Simulation summary

crystal & functional & interface energy per unit area [J m⁻²] \\
\hline
YGa6/ZnO(000-1) & r2SCAN meta-GGA & -0.27 \\
HfNi2Ga on CdTe(001) & r2SCAN meta-GGA & 0.73 \\
Pb/BAs(001) & r2SCAN meta-GGA & 0.55 \\
V/BAs(110) & r2SCAN meta-GGA & 0.74 \\
YH2/AlGaN2(000-1) & r2SCAN meta-GGA & 0.49 \\
Mg/CdSe(0001) & r2SCAN meta-GGA & -1.15 \\
TaRh3/InAs(110) & r2SCAN meta-GGA & 1.06 \\
CuZn/InGaP2(001) & r2SCAN meta-GGA & 0.80 \\
NiSi2 on CdS(000-1) & r2SCAN meta-GGA & 0.79 \\
HfH2/AlGaN2(000-1) & r2SCAN meta-GGA & 1.06 \\
Ti5Si3/CdS(000-1) & r2SCAN meta-GGA & -0.54 \\
LaIr2 on GaN(000-1) & r2SCAN meta-GGA & 1.34 \\
V2AlC on AlGaSb2(001) & r2SCAN meta-GGA & 1.17 \\
GdB2/AlAs(001) & r2SCAN meta-GGA & 0.17 \\
Pt3Ga/N-terminated diamond(001) & r2SCAN meta-GGA & 3.98 \\
RhSn on GaAs(110) & r2SCAN meta-GGA & 0.93 \\
ZrIr3/ZnO(000-1) & r2SCAN meta-GGA & -0.01 \\
Er3Si5/Si(110), with segregated Cl & r2SCAN meta-GGA & 0.08 \\
MoRh3/F-terminated diamond(001) & r2SCAN meta-GGA & -1.48 \\
WSi2/Si(111), with segregated Bi & r2SCAN meta-GGA & 1.88 \\
Ni2B/F-terminated diamond(111) & r2SCAN meta-GGA & -3.06 \\
YNi5/ZnO(000-1) & r2SCAN meta-GGA & 0.09 \\
V2H/4H-SiC(0001) & r2SCAN meta-GGA & 1.25 \\
ReO3/6H-SiC(0001) & r2SCAN meta-GGA & -2.92 \\
HfGe2/InGaP2(001) & r2SCAN meta-GGA & -0.07 \\
TiCr2/α-Ga2O3(0001) & r2SCAN meta-GGA & -3.67 \\
C49-TiSi2/H-terminated diamond(001) & r2SCAN meta-GGA & 1.63 \\
Mo/BP(110) & r2SCAN meta-GGA & 1.83 \\
TiAl3/AlN(000-1) & r2SCAN meta-GGA & 1.78 \\
Pd3B on O-terminated diamond(110) & r2SCAN meta-GGA & 1.24 \\
CoGa3/InAs(110) & r2SCAN meta-GGA & 0.79 \\
Ni2Ge/InP(001) & r2SCAN meta-GGA & 0.77 \\